Calculations on rhombohedral ordered Cd0.4Zn0.6Se0.6Te0.4 (R3m) with MACE-MPA-0 (machine-learned potential) yield a lowest ω_opt(Γ) (< 0 if imaginary) of 23.23 cm⁻¹.
With PET-OMat-S (machine-learned potential), we obtain for Co4HfNbSi4 (Cmmm) a lowest ω_opt(Γ) (< 0 if imaginary) of 91.50 cm⁻¹.